{"formula": "La2Ir2Cu(1 0 0) surface", "sg": "Immm, orthorhombic", "case": "8.6 Å thin film", "xc": "r²SCAN", "remark": "doubtful", "density of states within about 0.2 eV of the Fermi energy [states/eV per atom]": 0.653}
{"formula": "Pd5Au2Zn2", "sg": "C2/m", "case": "(100) surface, 11.2 Å film", "xc": "r²SCAN", "density of states within about 0.2 eV of the Fermi energy [states/eV per atom]": 0.460}